Calculated properties

formula  symmetry  method  result
FeInF6  R-3  r2SCAN+U  nearest neighbours (Fe–F) 1.94 Å; nearest neighbours (In–F) 2.08 Å
magnesium dibromide  P-3m1  r2SCAN+rVV10  nearest neighbours (Mg–Br) 2.67 Å
yttrium digermanate  C2/m  r²SCAN  nearest neighbours (Ge–O) 1.74 Å; nearest neighbours (Y–O) 2.24 Å
MnZrF6  R-3  r2SCAN+U  nearest neighbours (Zr–F) 2.02 Å; nearest neighbours (Mn–F) 2.11 Å
Ag2Cr3SbS8  R-3m  r²SCAN  nearest neighbours (Ag–S) 2.42 Å; nearest neighbours (Cr–S) 2.42 Å; nearest neighbours (Sb–S) 2.55 Å
aluminium tungstate  Pbcn  r²SCAN  nearest neighbours (W–O) 1.77 Å; nearest neighbours (Al–O) 1.86 Å
BaNd2CuO5  P4/mbm  r²SCAN  nearest neighbours (Cu–O) 1.93 Å; nearest neighbours (Nd–O) 2.34 Å; nearest neighbours (Ba–O) 2.91 Å
IrO(PO4)  C2/c  r²SCAN  nearest neighbours (P–O) 1.53 Å; nearest neighbours (Ir–O) 1.86 Å
MgTaMoO6  P4_2nm  r2SCAN+U  nearest neighbours (Mo–O) 1.91 Å; nearest neighbours (Ta–O) 1.95 Å; nearest neighbours (Mg–O) 2.03 Å
Rb2Hg3Te4  Pbcn  r2SCAN+rVV10  nearest neighbours (Hg–Te) 2.71 Å; nearest neighbours (Rb–Te) 3.64 Å
Ni2NbBO6  Pnma  r2SCAN+U  nearest neighbours (B–O) 1.43 Å; nearest neighbours (Nb–O) 1.83 Å; nearest neighbours (Ni–O) 2.02 Å
Heusler YPd2Pb  -  r²SCAN  nearest neighbours (Pd–Pb) 2.96 Å; nearest neighbours (Y–Pd) 2.96 Å
pyrochlore yttrium hafnate  -  r²SCAN  nearest neighbours (Hf–O) 2.07 Å; nearest neighbours (Y–O) 2.26 Å
ScAl2F9  P-3m1  r²SCAN  nearest neighbours (Al–F) 1.79 Å; nearest neighbours (Sc–F) 2.00 Å
HfZr2C3  P-3m1  r²SCAN  nearest neighbours (Hf–C) 2.33 Å; nearest neighbours (Zr–C) 2.35 Å
Bi3AsS3  P2_1/m  r2SCAN+rVV10  nearest neighbours (Bi–S) 2.57 Å; nearest neighbours (Bi–As) 2.86 Å
α-sodium azanide  Fddd  r²SCAN  nearest neighbours (N–H) 1.02 Å; nearest neighbours (Na–N) 2.41 Å
CaMg2Sb2  P-3m1  r2SCAN+rVV10  nearest neighbours (Mg–Sb) 2.84 Å; nearest neighbours (Ca–Sb) 3.26 Å
BaMoO3  C2221  r2SCAN+U  nearest neighbours (Mo–O) 1.99 Å; nearest neighbours (Ba–O) 2.89 Å
Bi2ZnF12  P-1  r2SCAN+rVV10  nearest neighbours (Bi–F) 1.96 Å; nearest neighbours (Zn–F) 2.01 Å
SrLa2S2F4  I4/mmm  r²SCAN  nearest neighbours (Sr–F) 2.49 Å; nearest neighbours (La–F) 2.60 Å; nearest neighbours (La–S) 2.93 Å
indium trifluoride  R-3c  r²SCAN  nearest neighbours (In–F) 2.08 Å
RbSm2CuS4  Cmcm  r²SCAN  nearest neighbours (Cu–S) 2.34 Å; nearest neighbours (Sm–S) 2.75 Å; nearest neighbours (Rb–S) 3.25 Å
CaSn2O5  P-1  r²SCAN  nearest neighbours (Sn–O) 1.99 Å; nearest neighbours (Ca–O) 2.20 Å